Computed values

Cd₆Si₆O₁₇(OH)₂ in No. 2 by r2SCAN meta-GGA -> electrons per atom (filled shells, O 2p) 5.2, band centre from the valence band top (filled shells, O 2p) -2.85 eV